Calculated properties

Formula & Space group & Theory & Result \\
\hline
Mg4PdPt5 & #47 & DFT (r2SCAN) & unscreened plasma energy of free electrons 5.60 eV; least unscreened plasma energy over polarisations 4.21 eV; plasmonic quality −ε1/ε2 at 633 nm 0.37; sunlight absorbed by an opaque piece 32 %; daylight through a 10 nm film 25 %; width of hyperbolic range 0.00 eV \\
Fe4P3 & C2/m & DFT (r2SCAN) & mean Bader charge (Fe) 0.49 e; mean Bader charge (P) -0.65 e \\
SrPd3Bi3 & #176 & r2SCAN+rVV10 & absorption of a small sphere in water (400 to 700 nm) 21 μm²/μm³; absorption of a small sphere in water (700 to 1350 nm) 6.7 μm²/μm³ \\
V4MoMn & #123 & DFT (r2SCAN) & width of hyperbolic range 0.00 eV; mean interband ε2 from 800 to 2500 nm 50 \\